r2SCAN on r2SCAN+rVV10 geometries predicts that a C atom (bonded to 2 H, N and C; one of 3 alike) of intact adsorbed Zr(NEtMe)4 on clean (-111) face of ZrO2 in the monoclinic phase (surface concentration Γ = 0.75 nm⁻²) has a ground-state Bader charge of C of 0.39 e, a Q_Bader of C (final state, incl. core-hole charge) of -0.73 e, an adsorbate Bader electron gain in the core-hole state (overstates charge transfer) of 0.15 and a spread of the C 1s initial-state shifts across like atoms (highest minus lowest) of 0.13 eV.